crystal; symmetry; case; method; remark; result
HfZrO4; Pc; S on O's site, polar orthorhombic phase, Hf and Zr in alternate (001) planes, charge +2, on the O site with 2 Hf at 2.04 to 2.13 Å and 1 Zr at 2.17 Å; r²SCAN; such values missed their lab check; "O 1s EB(defective) − EB(pristine) in the initial-state picture for an atom 1.7 Å from the defect centre 2.52 eV; O 1s BE(defective) − BE(pristine), initial state only, 2-atom mean for the lower-valued of 2 kinds of site at 2.7 Å from the defect centre 0.34 eV; initial-state O 1s core-level binding energy shift relative to the pristine crystal for an atom 2.7 Å from the defect center (higher value of 2 inequivalent site types at that distance) 0.61 eV; O 1s binding-energy shift from the defect-free crystal in the initial-state approximation (average of 2 atoms 2.8 Å from the defect center) 0.24 eV; O 1s EB(defective) − EB(pristine) in the initial-state picture for an atom 3.0 Å from the defect centre 0.36 eV; O 1s binding energy shift from the defect-free crystal in the initial-state approximation, for one atom 3.1 Å from the defect centre (lower value of 2 site types at this distance) 0.21 eV"
hafnon (HfSiO₄); -; vacancy–N complex (V_O–N_O), q = +1; r²SCAN; such values missed their lab check; "O 1s EB(defective) − EB(pristine) in the initial-state picture for an atom 3.7 Å from the defect centre 0.50 eV; O 1s EB(defective) − EB(pristine) in the initial-state picture for an atom 3.8 Å from the defect centre 0.50 eV; O 1s EB(defective) − EB(pristine) in the initial-state picture for an atom 3.9 Å from the defect centre 0.32 eV; O 1s binding-energy shift from the defect-free crystal in the initial-state approximation (average of 2 atoms 4.0 Å from the defect center) 0.14 eV; Si 2p EB(defective) − EB(pristine) in the initial-state picture for an atom 4.6 Å from the defect centre 0.54 eV; O 1s EB(defective) − EB(pristine) in the initial-state picture for an atom 5.4 Å from the defect centre 0.71 eV"
monoclinic ZrO2; P21/c; Sb on Zr's site, charge +1; r²SCAN; such values missed their lab check; "O 1s EB(defective) − EB(pristine), initial state only, single atom, 3rd highest value of 3 kinds of site at 2.0 Å from the defect centre 0.56 eV; initial-state O 1s core-level binding-energy shift relative to the perfect crystal, averaged over 3 atoms 2.0 Å from the defect center (2nd highest value among 3 site types at that distance) 0.66 eV; initial-state O 1s core-level binding-energy shift relative to the perfect crystal (single atom 2.0 Å from the defect center, highest value among 3 inequivalent sites at that distance) 0.77 eV; O 1s EB(defective) − EB(pristine) in the initial-state picture for an atom 2.1 Å from the defect centre 0.57 eV; O 1s EB(defective) − EB(pristine) in the initial-state picture for an atom 2.6 Å from the defect centre -0.25 eV; O 1s binding energy shift from the defect-free crystal in the initial-state approximation, for one atom 3.6 Å from the defect centre (lower value of 2 site types at this distance) 0.14 eV"
β-Ga₂O₃; -; H–Al complex (Hᵢ–Al_Ga), defect charge +1, Ga site with CN = 6, host d(Ga–O) = 1.94–2.08 Å; r²SCAN; such values missed their lab check; "O 1s binding-energy shift from the defect-free crystal in the initial-state approximation (average of 2 atoms 3.8 Å from the defect center) 0.46 eV; O 1s EB(defective) − EB(pristine) in the initial-state picture for an atom 4.6 Å from the defect centre 0.54 eV; O 1s EB(defective) − EB(pristine) in the initial-state picture for an atom 4.9 Å from the defect centre 0.41 eV"
hexagonal La₂O₃; -; vacancy–Si complex (V_La–Si_La), q = -2; r²SCAN; such values missed their lab check; "O 1s EB(defective) − EB(pristine) in the initial-state picture for an atom 4.3 Å from the defect centre -0.56 eV; O 1s EB(defective) − EB(pristine) in the initial-state picture for an atom 4.4 Å from the defect centre -0.51 eV; O 1s EB(defective) − EB(pristine) in the initial-state picture for an atom 4.6 Å from the defect centre -0.51 eV; O 1s EB(defective) − EB(pristine) in the initial-state picture for an atom 4.8 Å from the defect centre -0.14 eV; O 1s EB(defective) − EB(pristine) in the initial-state picture for an atom 5.2 Å from the defect centre -0.48 eV"
monoclinic HfO2; P21/c; N on O's site next to S on O's site, charge +1, on the O site with 3 Hf at 2.04 to 2.14 Å; r²SCAN; such values missed their lab check; O 1s EB(defective) − EB(pristine) in the initial-state picture for an atom 5.2 Å from the defect centre 0.43 eV
alpha-quartz SiO₂; P3₂21, no. 154; H–C complex (Hᵢ–C_Si), q = +1; r²SCAN; such values missed their lab check; "initial-state O 1s core-level binding energy shift relative to the pristine crystal for an atom 3.7 Å from the defect center (higher value of 2 inequivalent site types at that distance) 1.11 eV; O 1s EB(defective) − EB(pristine) in the initial-state picture for an atom 3.8 Å from the defect centre 0.74 eV; Si 2p EB(defective) − EB(pristine) in the initial-state picture for an atom 4.0 Å from the defect centre 0.70 eV; O 1s EB(defective) − EB(pristine) in the initial-state picture for an atom 4.3 Å from the defect centre 0.84 eV"
monoclinic indium gallium zinc oxide InGaZnO₄; P2/m, no. 10; Sn–Mg complex (Sn_In–Mg_Zn), Ga/Zn row ordering, q = +1, In site with 6 In–O bonds of 2.17–2.23 Å; r²SCAN; such values missed their lab check; "initial-state O 1s core-level binding energy shift relative to the pristine crystal for an atom 3.1 Å from the defect center (higher value of 2 inequivalent site types at that distance) 0.63 eV; O 1s binding energy shift from the defect-free crystal in the initial-state approximation, for one atom 3.8 Å from the defect centre (lower value of 2 site types at this distance) 0.31 eV; initial-state O 1s core-level binding energy shift relative to the pristine crystal for an atom 3.8 Å from the defect center (higher value of 2 inequivalent site types at that distance) 0.65 eV"
rutile SnO₂; P4₂/mnm, no. 136; Nb–In complex (Nb_Sn–In_Sn), q = 0; r²SCAN; such values missed their lab check; "O 1s binding-energy shift from the defect-free crystal in the initial-state approximation (average of 2 atoms 1.4 Å from the defect center) 0.25 eV; O 1s BE(defective) − BE(pristine), initial state only, 2-atom mean for the lower-valued of 2 kinds of site at 2.6 Å from the defect centre -0.24 eV; initial-state O 1s core-level binding energy shift relative to the pristine crystal, averaged over 2 atoms at 2.6 Å from the defect center (higher value of 2 inequivalent site types at that distance) 0.17 eV; O 1s binding-energy shift from the defect-free crystal in the initial-state approximation (average of 2 atoms 3.4 Å from the defect center) 0.13 eV; O 1s binding-energy shift from the defect-free crystal in the initial-state approximation (average of 2 atoms 3.5 Å from the defect center) -0.49 eV; O 1s binding-energy shift from the defect-free crystal in the initial-state approximation (average of 2 atoms 3.9 Å from the defect center) 0.03 eV"
sapphire (Al₂O₃); -; F–C complex (F_O–C_Al), q = +2; r²SCAN; such values missed their lab check; "initial-state O 1s core-level binding energy shift relative to the pristine crystal for an atom 3.5 Å from the defect center (higher value of 2 inequivalent site types at that distance) 0.49 eV; O 1s EB(defective) − EB(pristine), initial state only, single atom, 3rd highest value of 3 kinds of site at 3.6 Å from the defect centre 0.64 eV; initial-state ΔEB(O 1s) w.r.t. perfect crystal (one atom at r = 3.6 Å from defect center, 2nd highest value of 3 site types at this r) 0.75 eV; initial-state O 1s core-level binding-energy shift relative to the perfect crystal (single atom 3.6 Å from the defect center, highest value among 3 inequivalent sites at that distance) 1.11 eV; O 1s EB(defective) − EB(pristine) in the initial-state picture for an atom 4.0 Å from the defect centre 0.56 eV"
zinc oxide ZnO; -; vacancy–S complex (V_Zn–S_O), q = 0; r²SCAN; such values missed their lab check; "O 1s EB(defective) − EB(pristine) in the initial-state picture for an atom 2.0 Å from the defect centre 1.57 eV; O 1s binding-energy shift from the defect-free crystal in the initial-state approximation (average of 2 atoms 2.8 Å from the defect center) -1.21 eV; O 1s BE(defective) − BE(pristine), initial state only, 2-atom mean for the lower-valued of 2 kinds of site at 3.9 Å from the defect centre 0.15 eV; initial-state O 1s core-level binding energy shift relative to the pristine crystal, averaged over 2 atoms at 3.9 Å from the defect center (higher value of 2 inequivalent site types at that distance) 0.32 eV"
cubic In₂O₃; -; O self-interstitial (Oᵢ), q = -2; r²SCAN; such values missed their lab check; "O 1s EB(defective) − EB(pristine) in the initial-state picture for an atom 0.0 Å from the defect centre -2.24 eV; O 1s BE(defective) − BE(pristine), initial state only, 3-atom mean for the lower-valued of 2 kinds of site at 2.6 Å from the defect centre -1.30 eV; initial-state O 1s core-level binding energy shift relative to the pristine crystal, averaged over 3 atoms at 2.6 Å from the defect center (higher value of 2 inequivalent site types at that distance) -1.04 eV; O 1s binding-energy shift from the defect-free crystal in the initial-state approximation (average of 3 atoms 3.5 Å from the defect center) -0.66 eV; O 1s EB(defective) − EB(pristine) in the initial-state picture for an atom 3.9 Å from the defect centre -0.69 eV"
anatase (TiO₂); -; Sn replacing Ti (Sn_Ti), q = 0; r²SCAN; such values missed their lab check; "O 1s binding-energy shift from the defect-free crystal in the initial-state approximation (average of 4 atoms 2.0 Å from the defect center) -0.04 eV; O 1s binding-energy shift from the defect-free crystal in the initial-state approximation (average of 2 atoms 2.1 Å from the defect center) -0.14 eV; O 1s EB(defective) − EB(pristine) in the initial-state picture for an atom 3.9 Å from the defect centre 0.00 eV"
cubic Sc₂O₃; -; vacancy–N complex (V_O–N_O), q = +1; r²SCAN; such values missed their lab check; "O 1s EB(defective) − EB(pristine) in the initial-state picture for an atom 4.0 Å from the defect centre 0.10 eV; O 1s EB(defective) − EB(pristine) in the initial-state picture for an atom 4.1 Å from the defect centre 0.14 eV; O 1s EB(defective) − EB(pristine) in the initial-state picture for an atom 4.7 Å from the defect centre 0.54 eV; O 1s EB(defective) − EB(pristine) in the initial-state picture for an atom 4.8 Å from the defect centre 0.48 eV; O 1s EB(defective) − EB(pristine) in the initial-state picture for an atom 5.4 Å from the defect centre 0.47 eV"
α-quartz GeO2; P3121; vacancy of Ge, charge -2; r²SCAN; such values missed their lab check; "O 1s EB(defective) − EB(pristine) in the initial-state picture for an atom 1.3 Å from the defect centre 0.44 eV; O 1s EB(defective) − EB(pristine) in the initial-state picture for an atom 2.2 Å from the defect centre -2.30 eV; O 1s EB(defective) − EB(pristine) in the initial-state picture for an atom 2.3 Å from the defect centre 0.56 eV; O 1s EB(defective) − EB(pristine) in the initial-state picture for an atom 2.8 Å from the defect centre -1.25 eV; Ge 2p EB(defective) − EB(pristine) in the initial-state picture for an atom 2.9 Å from the defect centre -0.65 eV; O 1s EB(defective) − EB(pristine) in the initial-state picture for an atom 3.0 Å from the defect centre -2.14 eV"
sinoite (Si₂N₂O); -; H–O complex (Hᵢ–O_N), q = 0; r²SCAN; such values missed their lab check; "O 1s EB(defective) − EB(pristine) in the initial-state picture for an atom 1.3 Å from the defect centre -0.13 eV; N 1s EB(defective) − EB(pristine) in the initial-state picture for an atom 1.8 Å from the defect centre -0.08 eV; N 1s EB(defective) − EB(pristine) in the initial-state picture for an atom 1.9 Å from the defect centre -0.03 eV; O 1s EB(defective) − EB(pristine) in the initial-state picture for an atom 2.1 Å from the defect centre 0.16 eV; N 1s EB(defective) − EB(pristine) in the initial-state picture for an atom 3.2 Å from the defect centre 0.07 eV; N 1s EB(defective) − EB(pristine) in the initial-state picture for an atom 3.4 Å from the defect centre 0.12 eV"